Calculated properties

formula, symmetry, system, theory, remark, result
molybdenum, Im-3m, "Sn randomly substituted for Mo, 6.0 per 100 lattice sites, atoms at rest, averaged over directions", r2SCAN + Kubo-Greenwood on PBEsol geometries, -, ρ0 48.8 μΩ-cm; ratio of residual resistivity ρ0 to defect content 8.1 μΩ cm per % of sites
moly disilicide, I4/mmm, "atomic site-swapping disorder, long-range order parameter 0.76, where 1 is ordered and 0 random, begun with parallel moments, atoms at rest, averaged over directions, two spin channels in parallel", r2SCAN + Kubo-Greenwood on PBEsol geometries, "not checked against measurements; the true value may be far higher, owing to localization; the host has few or slow carriers, so it may be off severalfold; run without spin, though such a defect may be magnetic; this functional tends to overestimate metals' moments; relaxed without spin", ρ0 435 μΩ-cm
W, Im-3m, "randomly placed Cl atoms on W sites, 3.0 per 100 lattice sites, atoms at rest, averaged over directions", PBEsol + Kubo-Greenwood, "spin-orbit coupling, which is left out, would probably raise it", ρ0 34.8 μΩ-cm; ratio of residual resistivity ρ0 to defect content 12 μΩ cm per % of sites
elemental ruthenium, P63/mmc, "V randomly substituted for Ru, 3.1 per 100 lattice sites, atoms at rest, averaged over directions", r2SCAN + Kubo-Greenwood on PBEsol geometries, -, ρ0 6.7 μΩ-cm; ratio of residual resistivity ρ0 to defect content 2.1 μΩ cm per % of sites
copper dialuminide, I4/mcm, "Nb randomly substituted for Al, 11.9 per 100 lattice sites, or 18% of the Al sites, atoms at rest, averaged over directions", LDA + Kubo-Greenwood on PBEsol geometries, -, ρ0 119 μΩ-cm; ratio of residual resistivity ρ0 to defect content 10 μΩ cm per % of sites
rhodium aluminide, Pm-3m, "Si randomly substituted for Al, 6.1 per 100 lattice sites, or 12% of the Al sites, atoms at rest, averaged over directions", LDA + Kubo-Greenwood on PBEsol geometries, the extrapolation to zero broadening is over 20% unsure, ρ0 9.6 μΩ-cm; ratio of residual resistivity ρ0 to defect content 1.6 μΩ cm per % of sites
triniobium aluminide, Pm-3n, "atomic site-swapping disorder, long-range order parameter 0.75, where 1 is ordered and 0 random, atoms at rest, averaged over directions", LDA + Kubo-Greenwood on PBEsol geometries, not checked against measurements, ρ0 82.1 μΩ-cm
TiSi2, Cmcm, "randomly placed interstitial O atoms, 12.1 per 100 lattice sites, begun on the site that a later DFT search found, atoms at rest, averaged over directions", r2SCAN + Kubo-Greenwood on PBEsol geometries, not checked against measurements, ρ0 210 μΩ-cm; ratio of residual resistivity ρ0 to defect content 17 μΩ cm per % of sites
CoSi2, Fm-3m, "randomly placed Rh atoms on Co sites, 2.9 per 100 lattice sites, or 9% of the Co sites, atoms at rest, averaged over directions", LDA + Kubo-Greenwood on PBEsol geometries, the extrapolation to zero broadening is over 20% unsure, ρ0 7.9 μΩ-cm; ratio of residual resistivity ρ0 to defect content 2.7 μΩ cm per % of sites
scandium trialuminide, Pm-3m, "P randomly substituted for Al, 5.8 per 100 lattice sites, or 8% of the Al sites, atoms at rest, averaged over directions", PBEsol + Kubo-Greenwood, -, ρ0 40.1 μΩ-cm; ratio of residual resistivity ρ0 to defect content 7.0 μΩ cm per % of sites
aluminium, Fm-3m, "S randomly substituted for Al, 12.0 per 100 lattice sites, atoms at rest, averaged over directions", PBEsol + Kubo-Greenwood, "the lattice partly rebuilt itself on relaxing; a cell changed shape, which a film might not allow", ρ0 49.3 μΩ-cm; ratio of residual resistivity ρ0 to defect content 4.1 μΩ cm per % of sites
Cu, Fm-3m, "randomly placed Re atoms on Cu sites, 2.9 per 100 lattice sites, atoms at rest, averaged over directions", LDA + Kubo-Greenwood on PBEsol geometries, -, ρ0 37.5 μΩ-cm; ratio of residual resistivity ρ0 to defect content 13 μΩ cm per % of sites
ruthenium monoaluminide, Pm-3m, "Sn randomly substituted for Al, 6.1 per 100 lattice sites, or 12% of the Al sites, atoms at rest, averaged over directions", PBEsol + Kubo-Greenwood, the extrapolation to zero broadening is over 20% unsure, ρ0 1.9 μΩ-cm; ratio of residual resistivity ρ0 to defect content 0.31 μΩ cm per % of sites
cobalt metal, P63/mmc, "random distribution of interstitial oxygen, 3.1 per 100 lattice sites, begun with parallel moments, atoms at rest, averaged over directions, two spin channels in parallel", r2SCAN + Kubo-Greenwood on PBEsol geometries, not checked against measurements; spin mixing could raise it; functionals differ widely on it; this functional tends to overestimate metals' moments, ρ0 28.7 μΩ-cm; ratio of residual resistivity ρ0 to defect content 9.2 μΩ cm per % of sites
elemental rhodium, Fm-3m, "Zn randomly substituted for Rh, 5.8 per 100 lattice sites, atoms at rest, averaged over directions", PBEsol + Kubo-Greenwood, -, ρ0 18.5 μΩ-cm; ratio of residual resistivity ρ0 to defect content 3.2 μΩ cm per % of sites
Ni45Al30N25 in amorphous form, -, "melt-quenched, begun with parallel moments, atoms at rest, two spin channels in parallel", r2SCAN + Kubo-Greenwood on PBEsol geometries, "the same calculation in PBEsol missed its lab check on glasses; spin mixing could raise it; the true value may be far higher, owing to localization; its elements have begun to separate, so it may depend on the cell's size; this functional tends to overestimate metals' moments; a learned potential made the glass", ρ_res 325 μΩ-cm
zirconium disilicide, Cmcm, "C randomly substituted for Si, 5.9 per 100 lattice sites, or 9% of the Si sites, atoms at rest, averaged over directions", LDA + Kubo-Greenwood on PBEsol geometries, "over 15% unsure, as the sampled cells differ", ρ0 98.4 μΩ-cm; ratio of residual resistivity ρ0 to defect content 17 μΩ cm per % of sites
nickel monoaluminide, Pm-3m, "F randomly substituted for Ni, 2.8 per 100 lattice sites, or 6% of the Ni sites, atoms at rest, averaged over directions", LDA + Kubo-Greenwood on PBEsol geometries, many defects may have changed form on relaxing, ρ0 28.7 μΩ-cm; ratio of residual resistivity ρ0 to defect content 10 μΩ cm per % of sites
Ta, Im-3m, "randomly placed Cu atoms on Ta sites, 3.0 per 100 lattice sites, atoms at rest, averaged over directions", r2SCAN + Kubo-Greenwood on PBEsol geometries, -, ρ0 13.5 μΩ-cm; ratio of residual resistivity ρ0 to defect content 4.5 μΩ cm per % of sites
tantalum(III) nitride, Fm-3m, "Cl randomly substituted for N, 12.0 per 100 lattice sites, or 24% of the N sites, atoms at rest, averaged over directions", PBEsol + Kubo-Greenwood, "the perfect host distorts too; part may come from the host's own distortion; the lattice partly rebuilt itself on relaxing; a cell changed shape, which a film might not allow; not fully relaxed", ρ0 252 μΩ-cm; ratio of residual resistivity ρ0 to defect content 21 μΩ cm per % of sites
nickel monosilicide, Pnma, "Ti randomly substituted for Ni, 3.1 per 100 lattice sites, or 6% of the Ni sites, atoms at rest, averaged over directions", PBEsol + Kubo-Greenwood, -, ρ0 110 μΩ-cm; ratio of residual resistivity ρ0 to defect content 35 μΩ cm per % of sites
titanium trialuminide, I4/mmm, "Ti randomly substituted for Al, D022 structure, 12.0 per 100 lattice sites, or 16% of the Al sites, begun with parallel moments, atoms at rest, averaged over directions, two spin channels in parallel", r2SCAN + Kubo-Greenwood on PBEsol geometries, spin mixing could raise it; from only two cells; this functional tends to overestimate metals' moments; relaxed without spin, ρ0 196 μΩ-cm; ratio of residual resistivity ρ0 to defect content 16 μΩ cm per % of sites
Ni3Al, Pm-3m, "randomly placed Ni atoms on Al sites, 5.8 per 100 lattice sites, or 23% of the Al sites, begun with parallel moments, atoms at rest, averaged over directions, two spin channels in parallel", LDA + Kubo-Greenwood on PBEsol geometries, "spin mixing could raise it; spin-orbit coupling, which is left out, would probably raise it; functionals differ widely on it; any ferromagnetism of this host is weak, and may not be real", ρ0 42.2 μΩ-cm; ratio of residual resistivity ρ0 to defect content 7.3 μΩ cm per % of sites
cobalt monoaluminide, Pm-3m, "Al randomly substituted for Co, 11.8 per 100 lattice sites, or 24% of the Co sites, begun with parallel moments, atoms at rest, averaged over directions, two spin channels in parallel", PBEsol + Kubo-Greenwood, spin mixing could raise it; functionals differ widely on it, ρ0 93.9 μΩ-cm; ratio of residual resistivity ρ0 to defect content 8.0 μΩ cm per % of sites
dizirconium silicide, I4/mcm, "Zr randomly substituted for Si, 6.2 per 100 lattice sites, or 19% of the Si sites, atoms at rest, averaged over directions", r2SCAN + Kubo-Greenwood on PBEsol geometries, -, ρ0 184 μΩ-cm; ratio of residual resistivity ρ0 to defect content 30 μΩ cm per % of sites
nickel disilicide, Fm-3m, "W randomly substituted for Ni, 5.8 per 100 lattice sites, or 17% of the Ni sites, atoms at rest, averaged over directions", r2SCAN + Kubo-Greenwood on PBEsol geometries, -, ρ0 148 μΩ-cm; ratio of residual resistivity ρ0 to defect content 26 μΩ cm per % of sites
Ru36Al24N40 in amorphous form, -, "melt-quenched, atoms at rest", r2SCAN + Kubo-Greenwood on PBEsol geometries, "this method missed its lab check on glasses; the true value may be far higher, owing to localization; some light atoms bonded to each other; its elements have begun to separate, so it may depend on the cell's size; a learned potential made the glass", ρ_res 367 μΩ-cm
dicobalt silicide, Pnma, "randomly distributed Co vacancies, 3.1 per 100 lattice sites, or 5% of the Co sites, begun with parallel moments, atoms at rest, averaged over directions, two spin channels in parallel", PBEsol + Kubo-Greenwood, "may be somewhat high, as the method gives the perfect crystal a resistivity too; spin mixing could raise it; unreliable and perhaps mostly an artifact, as the method gives even the perfect crystal a sizable resistivity; the host has few or slow carriers, so it may be off severalfold; functionals differ widely on it; any ferromagnetism of this host is weak, and may not be real", ρ0 110 μΩ-cm; ratio of residual resistivity ρ0 to defect content 35 μΩ cm per % of sites
ZrAl, Cmcm, "antisite disorder, long-range order parameter 0.00, where 1 is ordered and 0 random, atoms at rest, averaged over directions", LDA + Kubo-Greenwood on PBEsol geometries, "not checked against measurements; the lattice partly rebuilt itself on relaxing; a cell changed shape, which a film might not allow", ρ0 172 μΩ-cm
Rh35Ta65 in amorphous form, -, "melt-quenched, atoms at rest", r2SCAN + Kubo-Greenwood on PBEsol geometries, this method missed its lab check on glasses; a learned potential made the glass, ρ_res 141 μΩ-cm
cobalt monosilicide, P213, "random distribution of interstitial oxygen, 3.1 per 100 lattice sites, begun with parallel moments, atoms at rest, averaged over directions, two spin channels in parallel", PBEsol + Kubo-Greenwood, "not checked against measurements; spin mixing could raise it; unreliable and perhaps mostly an artifact, as the method gives even the perfect crystal a sizable resistivity; the host has few or slow carriers, so it may be off severalfold", ρ0 513 μΩ-cm; ratio of residual resistivity ρ0 to defect content 160 μΩ cm per % of sites